Simulation summary

With r²SCAN, we obtain for Sr2Fe2OS2H2 (I4/mmm) (on the lattice of Sr2Fe2OS2F2) a lowest optical phonon at the zone centre (negative if imaginary) of 63.00 cm⁻¹.
With PET-OMAD-S (machine-learned potential), we obtain for beta-SrCN2 a lowest optical phonon at the zone centre (negative if imaginary) of 204.3 cm⁻¹.
Calculations on rhombohedral SrGeCl (R-3m, No. 166) with r²SCAN yield a lowest optical phonon at the zone centre (negative if imaginary) of 57.17 cm⁻¹.
With PET-MAD-S 1.6 (machine-learned potential), we obtain for orthorhombic beryllium mercury sulfide BeHgS2 (Pmc21, No. 26) a lowest optical phonon at the zone centre (negative if imaginary) of 28.87 cm⁻¹.
With optB88-vdW, we obtain for stannite Cu2ZnSiTe4 a lowest optical phonon at the zone centre (negative if imaginary) of 51.05 cm⁻¹.
Calculations on monoclinic Cs2KRbAu2P2 (Pm, No. 6) (pressurized to 8 GPa) with r²SCAN yield a lowest optical phonon at the zone centre (negative if imaginary) of 51.27 cm⁻¹.
Calculations on cubic zinc titanium oxide Zn6TiO8 (Fm-3m, No. 225) with rigid-ion Morse (force field) yield a lowest optical phonon at the zone centre (negative if imaginary) of 94.15 cm⁻¹.
With r²SCAN, we obtain for CdIn2SnN4 (I-42m) a lowest optical phonon at the zone centre (negative if imaginary) of 110.1 cm⁻¹.
With r²SCAN, we obtain for orthorhombic Ti3MoIr2 intermetallic (Cmmm, No. 65) ((001) biaxial strain, ε = +0.5%) a lowest optical phonon at the zone centre (negative if imaginary) of 110.4 cm⁻¹.
Calculations on NiAlCu2 (I-4m2) with EAM (force field) yield a lowest optical phonon at the zone centre (negative if imaginary) of 158.9 cm⁻¹.
Calculations on Al4Se4BrClI2 (P1) (on the lattice of Al4Te4BrClI2) with HSE06+D3(BJ) yield a lowest optical phonon at the zone centre (negative if imaginary) of 25.24 cm⁻¹.
Calculations on tetragonal LaSc2O4I (P4/mmm, No. 123) with MACE-MPA-0 (machine-learned potential) yield a lowest optical phonon at the zone centre (negative if imaginary) of -47.46 cm⁻¹.
With GGA-PBEsol, we obtain for WCu2Ni (Pmmm) a lowest optical phonon at the zone centre (negative if imaginary) of 82.89 cm⁻¹.
With rVV10, we obtain for monoclinic Zr2SSe2Te (Cm, No. 8) (-1.5% uniaxial deformation along [010]) a lowest optical phonon at the zone centre (negative if imaginary) of 61.43 cm⁻¹.
With LDA, we obtain for triclinic InBrI2 (P-1, No. 2) a lowest optical phonon at the zone centre (negative if imaginary) of 27.74 cm⁻¹.
Calculations on rhombohedral vanadium telluride VTe2 (R3m, No. 160) with HSE06+D3(BJ) yield a lowest optical phonon at the zone centre (negative if imaginary) of 38.93 cm⁻¹.
Calculations on tetragonal W4Cr intermetallic (I4/m, No. 87) with GGA-PBEsol yield a lowest optical phonon at the zone centre (negative if imaginary) of 143.6 cm⁻¹.
Calculations on orthorhombic potassium platinum selenide K2PtSe2 (Immm, No. 71) (shear strain of +2.25% between the [100] and [010] directions) with GGA-PBEsol yield a lowest optical phonon at the zone centre (negative if imaginary) of 63.68 cm⁻¹, a mean electronic relative permittivity of 6.258 and a long-wavelength refractive index (mean over directions) of 2.502.
Calculations on orthorhombic Sr2RuRhFe2Si4 (C222, No. 21) with GGA-PBEsol yield a lowest optical phonon at the zone centre (negative if imaginary) of 121.5 cm⁻¹.
With GGA-PBEsol, we obtain for orthorhombic barium oxide BaO2 (Cmcm, No. 63) a lowest optical phonon at the zone centre (negative if imaginary) of 91.93 cm⁻¹.
With r²SCAN, we obtain for rhombohedral vanadium lead oxide VPbO2 (R-3m, No. 166) (+1% uniaxial deformation along [1-100]) a lowest optical phonon at the zone centre (negative if imaginary) of 27.97 cm⁻¹.
Calculations on cubic barium lutetium sulfide BaLu2S4 (Fd-3m, No. 227) with r2SCAN+D3(BJ)-ATM yield a lowest optical phonon at the zone centre (negative if imaginary) of 55.74 cm⁻¹, a mean electronic relative permittivity of 4.798, a long-wavelength refractive index (mean over directions) of 2.191 and a birefringence (extraordinary less ordinary index) of 0.000.
With LDA, we obtain for tetragonal ScZn2Al intermetallic (P4/mmm, No. 123) a lowest optical phonon at the zone centre (negative if imaginary) of 113.8 cm⁻¹.
Calculations on rhombohedral rubidium cobalt fluoride RbCoF6 (R-3m, No. 166) (constrained to the RbIrF6 lattice) with PET-OMat-S (machine-learned potential) yield a lowest optical phonon at the zone centre (negative if imaginary) of -337.5 cm⁻¹.